First-principles data

r²SCAN run on amorphous SiO2/largely crystalline HfO2 with a layer of Sc-Tc oxide containing 50% Sc and 50% Tc (remark: a learned potential made the glass; the threshold shift missed its lab check) finished: energy per cation from its crystalline oxide = 0.051 eV